[r²SCAN+rVV10 with HSE06 band edges] stannite Cu2CdGeTe4(001) grown on tetragonal CaHCl(001): valence offset (film less substrate) = 2.71 eV, conduction offset (film less substrate) = -1.69 eV
[r²SCAN+rVV10 with HSE06 band edges] cubic CdSe(110) grown on cubic CdS(110): valence offset (film less substrate) = 0.61 eV
[r²SCAN+rVV10 with HSE06 band edges] monoclinic MgV2O6(001) grown on trigonal SrMg2Sb2(0001): valence offset (film less substrate) = -3.47 eV, conduction offset (film less substrate) = -0.78 eV
[r²SCAN+rVV10 with HSE06 band edges] tetragonal NbO2(100) grown on hexagonal Sc2O2S(0001): valence offset (film less substrate) = 1.29 eV, conduction offset (film less substrate) = -0.43 eV
[r²SCAN+rVV10 with HSE06 band edges] I-42d CuGaSe2(110) on F-43m ZnSe(110): valence offset (film less substrate) = 0.73 eV [measured: the interface of ZnSe with CuGaSe2: valence band offset = 0.6 eV (in size, core-level XPS)]
[r²SCAN+rVV10 with HSE06 band edges] Fm-3m KCl(100) on P43212 ZnP2(001): valence offset (film less substrate) = -2.96 eV, conduction offset (film less substrate) = 1.51 eV
[r²SCAN+rVV10 with HSE06 band edges] rhombohedral RbYS2(10-14) grown on hexagonal BeO(10-10): valence offset (film less substrate) = 2.50 eV, conduction offset (film less substrate) = -3.87 eV
[r²SCAN+rVV10 with HSE06 band edges] chalcopyrite AgInTe2(110) grown on chalcopyrite CuInTe2(110): valence offset (film less substrate) = -0.12 eV, conduction offset (film less substrate) = -0.15 eV
[HSE06 hybrid DFT] P-4m2 AlGaAs2(001) [zincblende (100)] on F-43m AlAs(100), fit 2 (remark: not checked against measurements): valence offset (film less substrate) = 0.26 eV, conduction offset (film less substrate) = 0.05 eV
[r²SCAN+rVV10] I-42d CuGaSe2(110) on Fd-3m Si(110): valence offset (film less substrate) = -0.07 eV
[r²SCAN+rVV10 with HSE06 band edges] palmierite-type Ba3P2O8(0001) grown on rhombohedral MgPSe3(0001): valence offset (film less substrate) = 1.03 eV, conduction offset (film less substrate) = 5.09 eV
[HSE06 hybrid DFT] F-43m ZnSe(110) on P-4m2 AlInP2(112) [zincblende (110)], fit 2 (remark: not checked against measurements): valence offset (film less substrate) = -0.33 eV, conduction offset (film less substrate) = -0.17 eV
[r²SCAN+rVV10 with HSE06 band edges] P-3m1 SnSe2(0001) on P-3m1 Ge2Sb2Te5(0001): valence offset (film less substrate) = -1.12 eV, conduction offset (film less substrate) = -0.19 eV
[r²SCAN+rVV10] chalcopyrite ZnSnSb2(100) grown on tetragonal CdZnTe2(001) [zincblende (100)], lattice match 3 (remark: not checked against measurements): valence offset (film less substrate) = 0.50 eV, conduction offset (film less substrate) = -0.56 eV
[r²SCAN+rVV10 with HSE06 band edges] Cmcm La3TaO7(001) on F-43m ZrCoBi(110): valence offset (film less substrate) = -2.84 eV, conduction offset (film less substrate) = 0.80 eV
[r²SCAN+rVV10 with HSE06 band edges] tetragonal InGaSb2(112) [zincblende (110)] grown on chalcopyrite CuInTe2(110), lattice match 2 (remark: not checked against measurements): valence offset (film less substrate) = 0.46 eV, conduction offset (film less substrate) = -0.25 eV
[r²SCAN+rVV10 with HSE06 band edges] P-4m2 InGaP2(100) [zincblende (110)] on P4/nmm BaZrN2(001): valence offset (film less substrate) = -0.66 eV, conduction offset (film less substrate) = -0.86 eV
[r²SCAN+rVV10 with HSE06 band edges] trirutile MgTa2O6(101) grown on wolframite InNbO4(010): valence offset (film less substrate) = -0.53 eV, conduction offset (film less substrate) = -0.96 eV
[r²SCAN+rVV10 with HSE06 band edges] tetragonal RbAgO(110) grown on rhombohedral Bi2Se3(0001): valence offset (film less substrate) = 0.38 eV
[r²SCAN+rVV10 with HSE06 band edges] tetragonal InGaP2(001) [zincblende (100)] grown on cubic GaAs(100), lattice match 2 (remark: not checked against measurements): valence offset (film less substrate) = -0.41 eV, conduction offset (film less substrate) = 0.07 eV [measured: the interface of Ga0.5In0.5P with GaAs: valence band offset = 0.262 eV (GaAs's edge is the higher, film, lattice-matched, from band gap difference of 483 meV minus measured conduction band offset, infrared intersubband absorption); the interface of GaAs with In0.5Ga0.5P: conduction band offset = 0.12 eV (In0.5Ga0.5P's edge is the higher)]
[r²SCAN+rVV10 with HSE06 band edges] orthorhombic BaGeO3(001) grown on cubic CaSe(100): valence offset (film less substrate) = -2.91 eV, conduction offset (film less substrate) = -0.25 eV
[r²SCAN+rVV10 with HSE06 band edges] tetragonal RbAlF4(001) grown on triclinic Ca2V2O7(101): valence offset (film less substrate) = -1.57 eV, conduction offset (film less substrate) = 3.58 eV
[HSE06 hybrid DFT] tetragonal ZnGeAs2(100) grown on cubic AlAs(100), lattice match 2 (remark: not checked against measurements): valence offset (film less substrate) = 0.62 eV, conduction offset (film less substrate) = -0.32 eV
[r²SCAN+rVV10 with HSE06 band edges] tetragonal Sr2TiO4(001) grown on hexagonal MoSe2(0001): valence offset (film less substrate) = -0.20 eV, conduction offset (film less substrate) = 1.94 eV